[rev-vdW-DF2] atomic Sc adsorbed on Al/Sc-terminated Al3Sc(111) precovered with 13.8 Al per nm², 1.16 nm² cell: smallest bond length between Sc of the adsorbate and Al of the surface = 2.71 Å